Calculations on monoclinic Nb1 P2 (C2/m, #12) (under biaxial strain of +3% in the (001) plane, other dimensions fixed) with r2SCAN meta-GGA yield an energy relative to the unstrained cell of 31.75 meV/atom and a mean in-plane stress, positive in tension of 9.741 GPa. Calculations on hexagonal VSi2 with WC yield a density of states within about 0.2 eV of the Fermi level of 0.581 states/eV per atom. With DFT (PBEsol), we obtain for TiRh4Zn2Ge (P4/mmm) (P4/mmm order with 33% unlike pairs) a volume of 13.4 Å³/atom. With HSE06 hybrid DFT, we obtain for trigonal Br6 Mg1 Sb1 Tl1 (P312, #149) (external pressure of 0.5 GPa) a calculated band gap of 3.33 eV.